First-principles data

Crystal & Space group & Functional & Remark & ΔE$_{mix}$ vs. P4/nmm ReGaSi and P4/nmm MnGaSi [meV atom⁻¹] \\
\hline
Ga4 Mn1 Re3 Si4 & I4mm & r2SCAN+rVV10 & doubtful: it includes the strain energy of another functional's geometry & 17.07 \\